| formula | space group | functional | remark | mixing enthalpy with respect to C2/m La3NOS2 and C2/m La3NOSe2 [meV per atom] |
|---|---|---|---|---|
| monoclinic La6N2O2Se3S | Cm | r²SCAN+D3(BJ)-ATM | doubtful: it includes the strain energy of another functional's geometry | 8.825 |
| monoclinic La3NOSeS | Cm | N12 | doubtful: it includes the strain energy of another functional's geometry | 5.552 |